Calculated properties

r2SCAN meta-GGA run on TaInO₄ (space group Cmmm), (100) slab, t_film = 10.1 Å finished: electron affinity χ = 6.4 eV
r2SCAN meta-GGA run on MnTlCl₃ (space group Pnma), (010) slab, t_film = 7.5 Å finished: electron affinity χ = 3.1 eV
HISS run on Sr2CoTcO6 (space group I4/m), (100) surface, 8.2 Å film (remark: not the ground state; doubtful: this k-mesh is coarse for a metal) finished: electron affinity χ = 4.1 eV
rev-vdW-DF2 run on SnPbK₂As₂ (space group P3m1), (112̄0) slab, t_film = 8.4 Å finished: electron affinity χ = 2.8 eV
GGA-PBEsol run on SnAuSbTe₃ (space group P2₁/m), (010) slab, t_film = 4.3 Å finished: electron affinity χ = 4.1 eV
HSE06@PBE run on MgInBr3 (space group Pnma), (001) surface, 15.1 Å film finished: electron affinity χ = 3.5 eV
r²SCAN+rVV10 run on NbScO₄ (space group C2/m), (110) slab, t_film = 11.1 Å finished: electron affinity χ = 3.4 eV
GGA-PBEsol run on Sn₂Pb₃Se₄Te (space group R3m), (112̄0) slab, t_film = 6.5 Å finished: electron affinity χ = 4.1 eV